DFT results

At the r2SCAN+U level, MnPoO3 [Pnma] shows a shear modulus of 50 GPa and a Young's modulus of 130 GPa.